At the r2SCAN level, tetragonal ZrNbMn2 (P4/mmm, No. 123) shows a mean local plus induced spin moment per Mn atom of 1.97 μ_B.

At the r2SCAN level, tetragonal YNiRuGe2 (I-4m2, No. 119) shows a Ge 4s PDOS per atom integrated over occupied states of 1.3, a barycentre of the filled part of the Ge 4s band referenced to the Fermi energy of -9.65 eV, a Ge 4p PDOS per atom integrated over occupied states of 2.9 and a barycentre of the filled part of the Ge 4p band referenced to the Fermi energy of -3.85 eV.

At the r2SCAN+rVV10 level, triclinic C7H9BrClNO4 (P-1, No. 2) shows a C 2p PDOS per atom integrated over occupied states of 2.8, a centroid of the occupied C 2p PDOS (E_VBM = 0) of -4.44 eV, a H 1s PDOS per atom integrated over occupied states of 0.6, a centroid of the occupied H 1s PDOS (E_VBM = 0) of -5.79 eV, an O 2p PDOS per atom integrated over occupied states of 4.7 and a centroid of the occupied O 2p PDOS (E_VBM = 0) of -3.68 eV.

According to r2SCAN+rVV10, C10H10N4NiS4 (C2/c) has an average Bader volume of Ni of 12.9 Å^3, an average Bader volume of C of 9.4 Å^3, an average Bader volume of N of 17.4 Å^3, an average Bader volume of H of 6.2 Å^3 and an average Bader volume of S of 26.8 Å^3.

At the r2SCAN level, orthorhombic Sc7Ag2Te2 (Imm2, No. 44) shows a first-neighbor distance r(Sc–Ag) of 2.73 Å and a first-neighbor distance r(Sc–Te) of 2.93 Å.

At the r2SCAN level, monoclinic Fe2Pd8Sn (C2/m, No. 12) shows a shear modulus G of 51.3 GPa, a Young modulus of 140 GPa, a Poisson's ratio of 0.36, a theoretical density of 10.9 g/cm^3, a bulk modulus of 170 GPa and a universal anisotropy index A^U of 1.0.

At the r2SCAN level, tetragonal Mg2Zr2NiPtZn2 (P-4m2, No. 115) shows a V/N of 16.6 Å^3/atom.

At the r2SCAN level, orthorhombic LaNi2Zn5 (Immm, No. 71) shows a Zn 3d PDOS per atom integrated over occupied states of 10 and a barycentre of the filled part of the Zn 3d band referenced to the Fermi energy of -7.31 eV.

At the r2SCAN+U level, monoclinic KCr(CO3)(PO4) (P21, No. 4) shows a magnitude of the Cr quadrupole coupling constant of 27.4 MHz, a highest pure quadrupole resonance frequency of chromium of 13.7 MHz, a principal component of the electric field gradient at the carbon site of 2.61 ×10²¹ V/m², an asymmetry parameter of the electric field gradient at C of 0.68, a principal component of the electric field gradient at the phosphorus site of -1.05 ×10²¹ V/m² and an asymmetry parameter of the electric field gradient at P of 0.50.

At the HSE06 level, orthorhombic Ba2YBi2 (Ibam, No. 72) shows a computed bandgap energy of 0.00 eV.

According to r2SCAN+rVV10, tetragonal NiInTe2 (I-42d, No. 122) has a magnetization M of 0.16 μ_B/atom.

According to r2SCAN, monoclinic CaAgScSe3 (P21/m, No. 11) has a V/N of 23.0 Å^3/atom.

At the r2SCAN level, Ta10Nb (C2/m) shows a first-neighbor distance r(Ta–Nb) of 2.85 Å and a first-neighbor distance r(Ta–Ta) of 2.85 Å.

According to r2SCAN, hexagonal YbIr6Si4 (P-6m2, No. 187) has a magnetization M of 0.00 μ_B/atom.

At the r2SCAN level, monoclinic LaMg11Pd (C2/m, No. 12) shows a stiffness matrix element C46 of 0.2 GPa.

At the r2SCAN level, double perovskite Sr2MgOsO6 shows a theoretical density of 6.61 g/cm^3.

According to r2SCAN+rVV10, Sr5Cd2Sb5F (Cmcm) has a formation energy of -1.40 eV per atom.

According to r2SCAN, Cu3Au-type Ni3In has a density of states at the Fermi level of 0.67 per eV per atom.

According to r2SCAN, orthorhombic Zr2Ni2Zn (Immm, No. 71) has an unscreened Drude plasma frequency ħω_p of 4.01 eV, a minimum Drude plasma frequency over polarization directions of 3.07 eV, a lowest plasmon energy ħω_pl of 15.02 eV, a Q_LSP (−ε′/ε″) at 633 nm of 0.19, a total solar absorptance of an opaque surface of 39 % and a visible light transmittance of a 10 nm film of 24 %.

At the r2SCAN level, orthorhombic LaGdO3 (Pnma, No. 62) shows a bulk modulus of 138 GPa.

According to r2SCAN+U+rVV10, triclinic Ge2VF8 (P-1, No. 2) has a stiffness matrix element C11 of 23.0 GPa, a stiffness matrix element C12 of 6.5 GPa, a stiffness matrix element C13 of 3.8 GPa, a stiffness matrix element C22 of 61.2 GPa, a stiffness matrix element C23 of 18.2 GPa and a stiffness matrix element C33 of 40.5 GPa.

At the r2SCAN+rVV10 level, SmTbBr3 (C2/m) shows an effective hole mass parallel to b of 1.5 m_e, a hole effective mass m_h* at 2° from [100] of 2.7 m_e and an effective hole mass along a direction tilted 2° from the normal to the a–b plane of 41 m_e.

At the r2SCAN level, monoclinic Ti2GaGe (P21/m, No. 11) shows a real part of the dielectric function at 633 nm of 3.4 and a dielectric loss factor ε″ at 633 nm wavelength of 18.

According to r2SCAN, monoclinic CaCu2In2 (C2/m, No. 12) has a reflectivity at 450 nm of 52 %, a reflectivity at 550 nm of 53 %, a reflectivity at 633 nm of 65 % and a reflectivity at 650 nm of 67 %.